Calculated properties

r2SCAN run on Ba3Ge2NiO8 (P-3m1), F substituting for O (5-fold site), 1 in 16 finished: cell spin magnetic moment = 3 μ_B, maximum local spin moment = 1.531 μ_B
PBEsol run on Mn3RuIn4Sn4 (P4) finished: volume = 19.4 Å^3/atom
r2SCAN run on NiPdSnZr (F-43m), neutral Ni-on-Sn antisite, 32-atom cell finished: near-Fermi-level density of states (DOS, window half-width ≈ 0.4 eV) = 0.529 states/eV per atom
MS-B86bl run on La2MgZn (Fm-3m), neutral Zn-on-Mg antisite, 32-atom cell finished: near-Fermi-level density of states (DOS, window half-width ≈ 0.4 eV) = 0.943 states/eV per atom
r2SCAN run on Ge4Ni4Zr3 (Immm) finished: volume = 15.0 Å^3/atom
rMS-RPBEl run on AgS6V3(11-20) surface (R-3), 10.9 Å film (remark: doubtful: it includes the strain energy of another functional's geometry) finished: surface formation energy = -0.03 J m⁻²
r²SCAN+D3(BJ)-ATM run on In3N8Sc3Y2 (P-4m2), neutral Y-on-In antisite (site 1 of 3), 32-atom cell, from the pure elements finished: defect formation enthalpy ΔHf = -4.23 eV
HISS+SOC run on AlAs3Ga3Sb (R3m) finished: computed maximum gap around the Fermi energy = 0.463 eV, computed HOMO-LUMO energy gap ΔEHL = 0.463 eV